[DFT-PBEsol] YInN₂ [Pmmm, orthorhombic] (remark: doubtful): m_h* (harmonic average over directions) = 0.453 m₀
[DFT-HSE06] Ba₅LaO₆ [C2/m, monoclinic], neutral V_O (site 1 of 2), 36-atom cell, from the pure elements (remark: doubtful: it includes the strain energy of another functional's geometry): E_form = 6.29 eV
[DFT-HSE06] Ta₂WMoC₄ [P3m1, trigonal], Hf_Ta (site 1 of 2), 1 in 8: electronic density of states near the Fermi level (within about 0.4 eV) = 0.371 states/eV per atom
[WC] La₂AgSi₂ [C2/m, monoclinic]: volume per atom = 23.8 Å^3/atom
[DFT-PBEsol] Sc₂Cr₂CSi₂ [C2/m, monoclinic], (100) surface, 12.7 Å film (remark: doubtful): highest spin moment of any atom = 2.064 μ_B
[DFT-PBEsol] TiCo2Al [Imm2], (100) surface, 4.6 Å film: electronic density of states near the Fermi level (within about 0.2 eV) = 0.953 states/eV per atom, spin polarisation of the electronic states near the Fermi level = -55.34 %, highest spin moment of any atom = 0.987 μ_B
[DFT-r2SCAN] Na₃AsS₄ [Pmn2₁, orthorhombic]: ρ_calc = 2.103 g/cm^3, average nearest-neighbor distance = 2.370 Å, lattice constant a = 8.590 Å, cell length b = 7.395 Å, c lattice constant = 6.765 Å, average distance d_avg from Na to the 4 nearest atoms = 2.769 Å
[PET-MAD-S 1.6 (machine-learned potential)] AuCu₃In [Imma, orthorhombic], (001) surface, 6.4 Å film: specific surface energy = 1.26 J/m2